tetragonal Bi2SnY4 (I-42d), Y_i^{0} defect, periodic cell with 28 atoms | r2SCAN meta-GGA | maximum atomic displacement in the host lattice 0.350 angstrom
tetragonal Cu3Ag4 (I4mm), O_i^{0} defect, periodic cell with 35 atoms | r2SCAN meta-GGA | maximum atomic displacement in the host lattice 0.448 angstrom